{"compound": "MoO₂Cl₂ adsorbed on OH-terminated amorphous Ta₂O₅ (4.7 OH nm⁻²)", "system": "adsorbed without dissociation, 0.79/nm²", "method": "r2SCAN+rVV10", "remark": "distant slab atoms move, so it may depend on the cell's size; one small patch, and a learned potential made the glass; the surface is metastable, as it has a lower form", "shortest bond from adsorbate Mo to surface O [Å]": 2.05, "shortest bond from adsorbate O to surface Ta [Å]": 2.19, "shortest hydrogen bond (O-H···Cl, from the surface's H to the acceptor) [Å]": 2.22, "largest change in Mo-Cl bond length on adsorption [Å]": 0.171, "largest change in Mo-O bond length on adsorption [Å]": 0.094}